DFT results

Within r2SCAN+rVV10, the (1 0 0) facet of InBa₄O in No. 63 (terminated by InBa4O over InBa4O) is found to have an outward displacement of the outermost O atoms relative to the slab centre of -0.16 Å and an outward displacement of the outermost In atoms relative to the slab centre of -0.35 Å.

Within hybrid DFT (HSE06), P_Ge–P_Ge in zinc-blende SiGe (alloy in an ordered configuration) (remark: P_Ge–P_Ge can rearrange into a lower defect) is found to have a spin magnetic moment in the +2 charge state of 0 Bohr magnetons and a spin magnetic moment in the +1 charge state of 1 Bohr magnetons.

The (0001) facet of CdI2-type VI₂ (terminated by I over V) was studied in r2SCAN+U+rVV10, where its calculated forbidden gap width at the crystal surface equals 2.80 eV.

Within DFT (r2SCAN), the (0 0 1) facet of orthorhombic ScGdO₃ (terminated by 2 O over O, from the bulk band edges) is found to have an E_vac − E_CBM of 1.39 eV.

Within hybrid DFT (HSE06), the (1 0 3) facet of Bi₂Ba₄O in No. 139 (terminated by a half layer of Ba over Bi, from the bulk band edges) is found to have a valence band maximum below the vacuum level of 2.05 eV.

H vacancy in CsH5P2O6 in C2/c (site 8f at 0.19 0.43 0.4, in equilibrium with the phases into which the crystal would decompose) was studied in r2SCAN with HSE06 band edges (remark: By its imaginary polar vibration the perfect crystal would distort at 0 K, and these numbers are for the undistorted form), where its defect formation energy E^f for a mid-gap Fermi level equals 0.68 eV.

A statistically disordered mixed crystal of LaₓY₁₋ₓAgSb₂ (x = 0.5) in No. 129 was studied in r2SCAN+rVV10, where its ΔEf equals -0.79 eV per atom.

Zn_Al–Ga_Al in wurtzite AlN in No. 186 was studied in hybrid DFT (HSE06), where its pair binding energy (p-type limit, EF = Ev, > 0 is attractive) equals 0.02 eV, its pair binding energy (EF = Ev + Eg/2, > 0 is attractive) equals -0.02 eV, its pair binding energy (n-type limit, EF = Ec, > 0 is attractive) equals -0.02 eV and its pair binding energy (neutral defects, > 0 is attractive) equals 0.00 eV.

Within r2SCAN+rVV10, the (10-17) facet of GeSbTe₃ in No. 148 (terminated by a half layer of Te over Te (out of SbTe), Ge, Sb (out of SbTe), Te, a half layer of Te and Te) is found to have an outward displacement of the outermost Te atoms relative to the slab centre of -0.03 Å.

Within r2SCAN+rVV10 with HSE06 band edges, an Al_Cu center in Al₂CuAgTe₄ in No. 121 is found to have a FWHM at 300 K of the luminescence from electron capture by a centre of charge +1 of 0.29 eV.

Within DFT (r2SCAN), the (1 1 1) facet of AlMnRu₂ in No. 225 (terminated by a half layer of Mn over Ru) is found to have an outward displacement of the outermost Mn atoms relative to the slab centre of -0.05 Å.

Within r2SCAN+U, a statistically disordered mixed crystal of SrₓCa₁₋ₓV₃O₇ (x = 0.5) in No. 62 is found to have an average magnitude of the local V spin moment (atomic spheres) of 0.70 Bohr magnetons.